Calculated properties

Calculations on Cr2TcAlSi5 in I4mm with r²SCAN yield a magnetization M of 0.0 Bohr magnetons per atom.

Calculations on BaCu2As2 in I4/mmm with LDA yield a magnetization M of 0.0 Bohr magnetons per atom.

With r²SCAN, we obtain for Zr3Co2Pd in P4/mmm a magnetization M of 0.0 Bohr magnetons per atom.

Calculations on BaAu2GeSe4 in P-421c with r2SCAN+rVV10 yield a magnetization M of 0.0 Bohr magnetons per atom.

Calculations on Re2BeB in Amm2 with r²SCAN yield a magnetization M of 0.0 Bohr magnetons per atom.

Calculations on Li2CoAlO4 in R-3m with r2SCAN+U yield a magnetization M of 0.0 Bohr magnetons per atom.

Calculations on Rb2AuNbS4 in P21/m with r2SCAN+rVV10 yield a magnetization M of 0.0 Bohr magnetons per atom.

Calculations on Li2BeF4 in Fd-3m with r2SCAN+rVV10 yield a magnetization M of 0.0 Bohr magnetons per atom.

With r2SCAN+rVV10, we obtain for TiTa2Te6 in P-31m a magnetization M of 0.0 Bohr magnetons per atom.

With rev-vdW-DF2, we obtain for InIBr2Cl2 in C2/m a magnetization M of 0.0 Bohr magnetons per atom.

With r²SCAN, we obtain for KP2N3F2 in P31m a magnetization M of 0.0 Bohr magnetons per atom.

Calculations on ZnBe(SeCN)4 in I-4 with r²SCAN yield a magnetization M of 0.0 Bohr magnetons per atom.